Q: What does HSE03 give for hexagonal Na3Ba3BiP2 [P-6, #174] (remark: doubtful: it includes the strain energy of another functional's geometry)?
A: The energy of mixing from NaBaP and NaBaBi in the P-62m structure is 27.56 meV/atom.